| formula | symmetry | method | bulk modulus K [GPa] |
|---|---|---|---|
| PbPtS3Se | C2/m | PBEsol | 35 |
| Hf<sub>4</sub>CoSi | I422 | PBEsol | 143 |
| GaAl<sub>4</sub>As<sub>4</sub>Bi | I-4m2 | PET-OMat-S (machine-learned potential) | 57 |
| Sr<sub>2</sub>GeSiN<sub>4</sub> | I-4 | PET-OMAD-S+D3(BJ) (machine-learned potential) | 129 |
| Pt<sub>2</sub>CdGa<sub>2</sub> | P-3m1 | PBEsol | 141 |
| Ni<sub>2</sub>CuZn<sub>5</sub> | I4/mmm | MACE-MPA-0 (machine-learned potential) | 117 |
| CaZn2O3 | P31m | PET-OMAD-S (machine-learned potential) | 114 |
| KTaN<sub>2</sub> | I-42d | PET-MAD-S 1.6+D3(BJ) (machine-learned potential) | 56 |